Computed values

* Cs2InCrCl6 (Cmmm): r2SCAN+U maximum on-site magnetic moment 3.42 Bohr magnetons, magnetic polarization J 0.00 T, FM stabilisation energy against the most favourable competing order -11 meV per magnetic atom
* AgPa(BO3)2 (R-3): r2SCANh total magnetic moment per atom 0.00 μ_B/atom
* β-magnesium arsenide (P-3m1): GGA-PBEsol fixed-lattice dE_g/dT near 300 K -0.108 meV/K, PBEsol high-frequency dielectric constant 11.8, ε_static at the PBEsol level 25.0, mean energy of the infrared-active phonon modes at the PBEsol level 31 meV
* Cs3Au2I (Cmmm): r2SCAN meta-GGA calculated lowest direct bandgap 2.22 eV
* CsFeO2 (Ima2): r2SCAN+U+rVV10 average volume per atom 18.2 Å³/atom
* Pd3VTe4 (P-43m): GGA-PBE total magnetic moment per atom 0.11 μ_B/atom
* LuMg2RuO6 (R3): r2SCAN meta-GGA average volume per atom 11.1 Å³/atom
* 1T-hafnium diselenide: r2SCAN meta-GGA ΔEf -1.55 eV per atom
* LaNiSn2 (Cmcm): the RPA on formation and cohesion (on PBEsol's orbitals) (remark: from white Sn) RPA-calculated E_form -0.73 eV per atom
* CuCrO(AsO4) (C2/c): a test of r2SCAN+U's magnetic order (no splitting calculated) average altermagnetic splitting ⟨ΔE⟩ from HSE06 0.000 eV
* RbRuO3 (R-3): r2SCAN+rVV10 calculated lowest direct bandgap 0.86 eV
* RuIrZn2 (Fm-3m): r2SCAN meta-GGA bulk modulus B0 211 GPa
* LuAuO2 (R-3m): HSE06 hybrid DFT calculated band gap 3.57 eV
* KPN2 (I-42d): r2SCAN meta-GGA average volume per atom 12.4 Å³/atom
* Fr4TlIBr4 (P4mm): r2SCAN+rVV10 ΔEf -1.72 eV per atom
* Li3P2O2N3 (P21): r2SCAN meta-GGA average volume per atom 9.4 Å³/atom